First-principles data

| Compound | Space group | System | Method | Result |
|---|---|---|---|---|
| C3 Cr4 N1 | P-6m2 | - | r²SCAN | cohesive energy Ec 5.30 eV/atom; Fermi-level density of states 0.279 per eV per atom |
| Ba4 O1 Sn2 | P21/m | - | r2SCAN+rVV10 | heat of formation -1.33 eV/atom |
| Co3BeSi2 | Cmmm | - | r²SCAN | heat of formation -0.42 eV/atom |
| scheelite-type thorium orthogermanate | - | ion: H, by: interstitial, directions: 3 | a search for hops corrected in HSE06 (with a learned potential, which alone relaxed some or all structures) | HSE06 hydrogen interstitial migration energy for three-dimensional diffusion 1.09 eV |